| Formula | Space group | Case | Method | Remark | Result |
|---|---|---|---|---|---|
| Si (silicon) | - | vacancy–lithium complex (V(Si)–Liᵢ), charge +1, spin 1, about C3v symmetry, nucleus: Si with 4 Si at 2.35 to 2.36 Å, 5.78 Å from the atom with the most spin, mean of 6 alike | DD-PBE0 on HSE06 geometries | - | Voronoi atomic spin population ρ 0.015 electrons |
| α-aluminium oxide | - | iridium interstitial (Irᵢ), charge +2, spin 1/2, about Ci symmetry, nucleus: Ir with 6 O at 2.03 to 2.22 Å and 2 Al at 2.29 Å, part of the defect and with the most spin | HSE06 | - | Voronoi atomic spin population ρ 0.664 electrons; local s-channel spin population (PAW-sphere projection) 0.109 electrons; l = 1 component of the spin population in the atom's PAW sphere 0.002 electrons; d contribution to the site's PAW-sphere spin magnetisation 0.663 electrons |
| 4H-SiC | P63mc | N on C's site next to Ti on Si's site, 4H polytype, charge 0, spin 1/2, on the hexagonal site of C and the quasi-cubic site of Si, about Cs symmetry, nucleus: Si with 4 C at 1.85 to 1.91 Å, 3.22 Å from the atom with the most spin | r²SCAN on HSE06 geometries | - | Voronoi atomic spin population ρ 0.014 electrons |
| HfO2 | Pca21 | W on Hf's site, charge -3, spin 1/2, about C1 symmetry, nucleus: Hf with 8 O at 2.03 to 2.86 Å, 3.7 Å from the atom with the most spin | r²SCAN on HSE06 geometries | the electron may be partly the host's own | Voronoi atomic spin population ρ 0.006 electrons |
| ordered Hf₀.₅Zr₀.₅O₂ | Pc | tungsten–yttrium complex (W(Hf)–Y(Zr)), polar orthorhombic phase, Hf and Zr in alternate (001) planes, charge -1, spin 1, about C1 symmetry, nucleus: Hf with 7 O at 2.03 to 2.26 Å, 3.48 Å from the atom with the most spin | PBEsol on HSE06 geometries | - | Voronoi atomic spin population ρ 0.005 electrons |
| cubic diamond (carbon) | - | nickel substitutional (Ni(C)), charge -1, spin 3/2, about Td symmetry, nucleus: C with 4 C at 1.54 to 1.55 Å, 2.95 Å from the atom with the most spin, mean of 12 alike | r²SCAN on HSE06 geometries | - | Voronoi atomic spin population ρ 0.011 electrons |
| C-type yttrium(III) oxide | - | aluminum–vacancy complex (Al(Y)–V(O)), charge -1, spin 1/2, on the Y site with 6 O at a mean 2.28 Å, about C1 symmetry, nucleus: Y with 5 O at 2.24 to 2.36 Å, with the most spin | HSE06 | - | Voronoi atomic spin population ρ 0.223 electrons; local s-channel spin population (PAW-sphere projection) 0.005 electrons; l = 1 component of the spin population in the atom's PAW sphere 0.036 electrons; d contribution to the site's PAW-sphere spin magnetisation 0.102 electrons; f-projected spin magnetization within the atom's PAW sphere 0.003 electrons |
| Ge (germanium) | - | iron interstitial (Feᵢ), at the measured lattice, charge +1, spin 3/2, about C3v symmetry, nucleus: Fe with 10 Ge at 2.52 to 2.92 Å, part of the defect and with the most spin | PBEsol on HSE06 geometries | - | Voronoi atomic spin population ρ 2.457 electrons |